Calculated properties

DFT (r2SCAN) predicts that an O atom (neighbours Ga at 1.87 Å (which has 4 O), Zn at 1.97 Å (4 O), Zn at 2.04 Å (4 O), Zn at 2.16 Å (3 O); 2.62 Å from the defect) at an O vacancy holding two H (charge 0; as two H on metals; the missing O was bonded to 3 In and 1 Zn; nearest metals In at 1.8 Å, Zn at 2.0 Å, In at 2.2 Å, In at 2.6 Å and Ga at 3.5 Å) in amorphous InGaZnO4 (remark: such values missed their lab check; a learned potential made the glass; includes a lasting rearrangement of the glass) has an oxygen-17 quadrupolar coupling C_Q of -3.07 MHz and an asymmetry parameter of the nuclear quadrupole interaction of 0.80.